Within ωB97M-V//ωB97X-D3(BJ), the appearance of H⁺ from gaseous SiHFCl under electron impact (co-products: SiFCl + 2 e⁻) (remark: not checked against measurements) is found to have a thermochemical onset at 0 K of 15.16 eV.